Calculated properties

We ran PET-OMAD-S (machine-learned potential) on BaAs3 (C2/m, no. 12) (+2% axial strain in the [001] direction) and found that its energy relative to the unstrained cell is 1.536 meV/atom and its uniaxial stress, positive in tension is 0.892 GPa.

When Li4NCl (R-3m, no. 166) ((10-10)-plane biaxial strain: +3%) is calculated with PET-OMat-S+D3(BJ) (machine-learned potential), the volume is 12.3 Å³/atom.

When B3AlSb4 (Amm2, no. 38) is calculated with PBEsol, the volume is 20.7 Å³/atom.

When CuGa3 (P42/mnm) is calculated with r²SCAN, the density is 6.528 g/cm³, the mean distance to the nearest neighbour is 2.446 Å, the lattice constant a is 6.343 Å, the lattice constant c is 6.896 Å and the mean distance from the Cu site to its 9 nearest neighbours is 2.527 Å.

When Si5CSn4 (R3m, no. 160) ((11-20)-plane biaxial strain: +1%) is calculated with optPBE-vdW, the computed band gap is 0.00 eV.

We ran LAK on TiWNiAl5 (P2, no. 3) and found that its density of states within about 0.2 eV of the Fermi level is 0.543 states/eV per atom.

When C18H10F3NO6S4 (P-1, no. 2) is calculated with LDA, the electron effective mass is 6.99 m_e.

We ran r²SCAN+D3(BJ) on MgCdSn4O6 (Pm, no. 6) ((001)-plane biaxial strain: -1%) and found that its lattice constant a is 5.608 Å, its lattice constant b is 3.927 Å, its lattice constant c is 9.372 Å, its density is 5.694 g/cm³, its mean distance to the nearest neighbour is 2.087 Å and its shortest distance from Mg to its first shell of neighbours is 1.938 Å.

When KMoOsO6 (P312) is calculated with LDA+U, the magnetic moment is 0.16 μB/atom.

When Zr4Hg (C2/m) is calculated with r²SCAN, the formation energy is -0.09 eV/atom.

When CaZnCdSeO6 (R3, no. 146) is calculated with B3PW91, the reflectance at 589 nm is 10.15 %, the refractive index at 589 nm is 1.935, the extinction coefficient at 589 nm is 0.000, the refractive index at 193 nm is 2.012 and the extinction coefficient at 193 nm is 0.369.

When Sc6Bi2SbTe3 (C2/m, no. 12) is calculated with PET-OMat-S (machine-learned potential) (remark: without LO-TO splitting), the highest zone-center phonon is 201 cm-1.

When InGa2B2Bi5 (R3m) (+2.4% biaxial strain in the (0001) plane) is calculated with r²SCAN (remark: doubtful), the energy relative to the unstrained cell is 8.728 meV/atom.

When NaGaCl3Br (Cm, no. 8) (ordered Cm structure with 44% unlike-atom pairs) is calculated with r²SCAN, the electron effective mass is 0.66 m_e.

We ran MACE-MPA-0 (machine-learned potential) on Ti3Ni5 (Cmmm, no. 65) (remark: doubtful: it relaxed to a cell whose proportions differ from the given one's by over 8%) and found that its bulk modulus is 152 GPa.

We ran rVV10 on C12H12N2Te2 (P-1, no. 2) (ε = +3% along [001], all other strain components zero) and found that its hole mass (harmonic mean over directions) is 1.182 m_e, its energy relative to the unstrained cell is 0.582 meV/atom and its uniaxial stress, positive in tension is 0.503 GPa.